Simulation summary

- Si-terminated HfSi(210) (lattice constants b < c < a) with adsorbed SiBr2Cl2: rev-vdW-DF2 minimum bond length from adsorbed-species bromine to surface hafnium 2.86 Å, max. Cl-Si bond length (adsorbate) 2.05 Å, max. Si-Br bond length (adsorbate) 2.29 Å